Within r2SCAN ΔSCF on r2SCAN+rVV10 geometries, a surface O atom (bonded to 2 Hf, and to Si of the adsorbate; 1.2 Å below the adsorbate-free surface's top heavy atom) beside reacted Si2Cl6 (split into Cl4Si2 (on O) and 2 × Cl (on Hf)) on (-111)-oriented monoclinic HfO2 with a hydroxylated surface holding 2.3 terminal OH, 2.3 bridged OH and 2.3 H2O per square nanometre (θ = 0.76 nm⁻²) (remark: its lab check passed, but had no case like this; other products may be lower) is found to have an O 1s binding energy (referenced to the vacuum level of the adsorbate-free surface, calibrated to one measured line) of 535.87 eV, an O 1s CLS relative to the substrate component of 1.13 eV, an initial-state O 1s chemical shift referenced to the substrate signal of 0.78 eV and a final-state component of the O 1s CLS (referenced to the substrate line) of 0.35 eV.
Within r2SCAN ΔSCF on r2SCAN+rVV10 geometries, an O atom (in a molecule with no bond to the surface; bonded to C; accepting an H bond from O) of intact adsorbed tBuCOOH on α-cristobalite SiO2 (101) with a trimethylsiloxy grafting density of 2.4 nm⁻² and a surface OH density of 2.4 nm⁻² (θ = 0.61 nm⁻²) (remark: its lab check passed, but had no case like this; one of several forms of this termination; at best metastable, as a reacted form is lower) is found to have an O 1s binding energy (referenced to the vacuum level of the adsorbate-free surface, calibrated to one measured line) of 536.92 eV, an O 1s CLS relative to the substrate component of -0.34 eV, an initial-state O 1s chemical shift referenced to the substrate signal of -0.21 eV and a final-state component of the O 1s CLS (referenced to the substrate line) of -0.13 eV.